Calculations on the 180° domain wall on the (31-40) plane in wurtzite BN (kinked IDB*, kink spacing 3½ cells, migrating by kink motion, +4% biaxial strain perpendicular to the polar axis) with LDA on r2SCAN+rVV10 geometries (remark: not checked against measurements) yield a domain wall formation energy (DWE) of 795 mJ/m² and a DW migration barrier (whole wall, one step) of 442.0 mJ/m².
With HSE06 on r2SCAN+rVV10 geometries, we obtain for the 180° domain wall on (100) in polar orthorhombic (Pca21) HfO2 (with the tetragonal pattern reversed and the polar layers in register, strained across the polar axis by 0% along a and +3% along b) (remark: not checked against measurements) a domain wall formation energy (DWE) of 356.7 mJ/m² and a coherent wall-motion barrier per step with O passing through the cation plane of 34.0 mJ/m².
With LDA on r2SCAN+rVV10 geometries, we obtain for the 180° domain wall on the (31-40) plane in wurtzite GaN (kinked IDB*, kink spacing 3½ cells, migrating by kink motion, +3% biaxial strain perpendicular to the polar axis) (remark: not checked against measurements) a domain wall formation energy (DWE) of 320.3 mJ/m² and a DW migration barrier (whole wall, one step) of 124.8 mJ/m².
Calculations on the 180° domain wall on the (11-20) plane in wurtzite MgSe (a-plane (armchair) inversion domain boundary, +3% basal-plane biaxial strain) with LDA on r2SCAN+rVV10 geometries (remark: not checked against measurements) yield a domain wall formation energy (DWE) of 68.5 mJ/m² and a DW migration barrier (whole wall, one step) of 60.3 mJ/m².
Calculations on the 180° domain wall on (010) in polar orthorhombic (Pca21) ZrO2 (with the tetragonal pattern kept and the polar layers in register, strained across the polar axis by 0% along a and -3% along b) with r2SCAN+rVV10 (remark: not checked against measurements) yield a domain wall formation energy (DWE) of 420.9 mJ/m², an energy barrier for collective wall migration by one step (O remains in its cation tetrahedron) of 16.3 mJ/m², a critical field for rigid domain-wall motion at 0 K with oxygen remaining in its cation tetrahedron of 1.3 MV/cm, a change in polarization across the wall, with oxygen staying in its cation tetrahedron of 120.8 μC/cm2 and an excess length normal to the domain wall of 13 pm.
With r2SCAN+rVV10, we obtain for the 180° domain wall on the (10-10) plane in wurtzite Al0.833B0.167N (zigzag-type IDB*, one random solid-solution snapshot, N = 216 sites) (remark: not checked against measurements) a domain wall formation energy (DWE) of 256 mJ/m² and a mean areal energy barrier for flat-wall motion over one step of 467 mJ/m².
Calculations on an (010)-oriented 180° domain boundary in polar orthorhombic Hf0.5Zr0.5O2, space group Pca2_1 (with the tetragonal pattern reversed and the polar layers in register, which is locally Pbca, cations ordered in planes that alternate along c, at +1% biaxial strain across the polar axis) with r²SCAN (remark: not checked against measurements) yield a domain wall formation energy (DWE) of 5.1 mJ/m², a coherent wall-motion barrier per step with O passing through the cation plane of 229.0 mJ/m² and a ΔP across the wall, with O crossing the cation plane of 140.5 μC/cm2.
Calculations on the 180° domain wall on (21-30) in wurtzite CdS (an IDB* with a kink every 2½ cells, whose step moves those kinks) with GGA-PBEsol (remark: not checked against measurements) yield a domain wall formation energy (DWE) of 118 mJ/m², a DW migration barrier (whole wall, one step) of 66.7 mJ/m² and a polarization change across the domain wall of 106.8 μC/cm2.
With LDA on r2SCAN+rVV10 geometries, we obtain for the 180° domain wall on the (10-10) plane in wurtzite ZnO (m-plane IDB*, -4% basal-plane biaxial strain) (remark: not checked against measurements) a domain wall formation energy (DWE) of 241.6 mJ/m² and a DW migration barrier (whole wall, one step) of 439.9 mJ/m².
With r2SCAN+rVV10, we obtain for the 180° domain wall on (10-10) in wurtzite ZnS (the zigzag inversion boundary IDB*, at +2% biaxial strain across the polar axis) (remark: not checked against measurements) a domain wall formation energy (DWE) of 143.9 mJ/m², a DW migration barrier (whole wall, one step) of 216.9 mJ/m², a field for barrierless sideways motion of the domain wall as a whole at T = 0 K of 22 MV/cm and a polarization change across the domain wall of 122.0 μC/cm2.
With r2SCAN+rVV10, we obtain for the 180° domain wall on the (31-40) plane in wurtzite InN (kinked IDB*, kink spacing 3½ cells, migrating by kink motion, -2% biaxial strain perpendicular to the polar axis) (remark: not checked against measurements; one structure has almost no gap) a domain wall formation energy (DWE) of 282.1 mJ/m² and a DW migration barrier (whole wall, one step) of 126.0 mJ/m².
Calculations on the 180° domain wall on the (11-20) plane in wurtzite ZnSe (a-plane (armchair) inversion domain boundary, +3% basal-plane biaxial strain) with LDA on r2SCAN+rVV10 geometries (remark: not checked against measurements) yield a domain wall formation energy (DWE) of 137.8 mJ/m² and a DW migration barrier (whole wall, one step) of 117.9 mJ/m².
With r2SCAN on r2SCAN+rVV10 geometries, we obtain for the (11-20) 180° domain wall in R3c Li0.909Na0.091NbO3 (the Y wall, one random arrangement of 220 sites) (remark: not checked against measurements) a domain wall formation energy (DWE) of 173 mJ/m² and a mean areal energy barrier for flat-wall motion over one step of 29 mJ/m².
Calculations on an (010)-oriented 180° domain boundary in polar orthorhombic Hf0.929Ti0.071O2, space group Pca2_1 (tetragonal pattern flipped at the wall, polar layers unshifted, local structure as in the Pbca phase, one random solid-solution snapshot, N = 168 sites) with r2SCAN on r2SCAN+rVV10 geometries (remark: not checked against measurements) yield a domain wall formation energy (DWE) of -19 mJ/m² and a mean barrier for the wall to move one step, held flat (with oxygen crossing the cation plane) of 251 mJ/m².
With HSE06 on r2SCAN+rVV10 geometries, we obtain for the 180° domain wall on the (11-20) plane in wurtzite AlN (a-plane (armchair) inversion domain boundary, +3% basal-plane biaxial strain) (remark: not checked against measurements) a domain wall formation energy (DWE) of 246.5 mJ/m² and a DW migration barrier (whole wall, one step) of 218.7 mJ/m².
With HSE06 on r2SCAN+rVV10 geometries, we obtain for an (010)-oriented 180° domain boundary in polar orthorhombic Zr0.929Ti0.071O2, space group Pca2_1 (tetragonal pattern flipped at the wall, polar layers unshifted, local structure as in the Pbca phase, one random solid-solution snapshot, N = 168 sites) (remark: not checked against measurements) a domain wall formation energy (DWE) of 11 mJ/m² and a mean barrier for the wall to move one step, held flat (with oxygen crossing the cation plane) of 226 mJ/m².
With r²SCAN, we obtain for the 180° domain wall on (11-20) in wurtzite CuBr (the armchair inversion boundary, at +3% biaxial strain across the polar axis) (remark: not checked against measurements) a domain wall formation energy (DWE) of 20.7 mJ/m², a DW migration barrier (whole wall, one step) of 42.3 mJ/m² and a polarization change across the domain wall of 52.9 μC/cm2.
Calculations on the 180° domain wall on the (10-10) plane in wurtzite Ga0.917Y0.083N (zigzag-type IDB*, one random solid-solution snapshot, N = 216 sites) with PBEsol on r2SCAN+rVV10 geometries (remark: not checked against measurements) yield a domain wall formation energy (DWE) of 242 mJ/m² and a mean areal energy barrier for flat-wall motion over one step of 494 mJ/m².
Calculations on the (11-20) 180° domain wall in R3c LiNb0.364Ta0.636O3 (the Y wall, one random arrangement of 220 sites) with r2SCAN on r2SCAN+rVV10 geometries (remark: not checked against measurements) yield a domain wall formation energy (DWE) of 111 mJ/m² and a mean areal energy barrier for flat-wall motion over one step of 27 mJ/m².
Calculations on the 180° domain wall on the (11-20) plane in wurtzite CdSe (a-plane (armchair) inversion domain boundary, +3% basal-plane biaxial strain) with LDA on r2SCAN+rVV10 geometries (remark: not checked against measurements) yield a domain wall formation energy (DWE) of 97.5 mJ/m² and a DW migration barrier (whole wall, one step) of 81.6 mJ/m².